DFT results

| formula | system | functional | remark | result |
|---|---|---|---|---|
| clean W(100) | one impact of a neutral 15 eV He atom, incident along the normal, on a line that passes 1.86 Å from W at the top and 1.99 Å from W at the top, slab at 0 K, depths below the host's highest atom, negative above it | r2SCAN molecular dynamics | one trajectory, not a mean | depth of the impinging particle after 17.4 fs of simulation time 0.90 angstrom; depth of the impinging particle after 20.8 fs of simulation time 1.14 angstrom; depth of the impinging particle after 22.8 fs of simulation time 1.22 angstrom; depth of the impinging particle after 30.5 fs of simulation time 0.98 angstrom; depth of the impinging particle after 41.7 fs of simulation time -0.49 angstrom; depth of the impinging particle after 50.5 fs of simulation time -1.98 angstrom |
| bare Pt(111) | one impact of a neutral 14.3 eV Xe atom, incident at 45° from the normal, on a line that passes 0.70 Å from Pt at the top and 1.57 Å from Pt at the top, slab at 0 K, depths below the host's highest atom, negative above it | r2SCAN molecular dynamics | one trajectory, not a mean | depth of the impinging particle after 90.5 fs of simulation time -1.59 angstrom; depth of the impinging particle after 94.6 fs of simulation time -1.56 angstrom; depth of the impinging particle after 141.6 fs of simulation time -2.20 angstrom; depth of the impinging particle after 187.1 fs of simulation time -3.08 angstrom; depth of the impinging particle after 209.8 fs of simulation time -3.52 angstrom; depth of the impinging particle after 255.5 fs of simulation time -4.40 angstrom |